First-principles data

At the PET-MAD-S 1.6 (machine-learned potential) level, NaSrRhF6 (P312) shows a bulk modulus K of 57 GPa.

According to PBEsol+DMFT, CoPdNi4 (P2/m) has a max. long-lived d moment (PM state) of 1.653 Bohr magnetons and a largest instantaneous d-shell magnetic moment of 1.889 Bohr magnetons.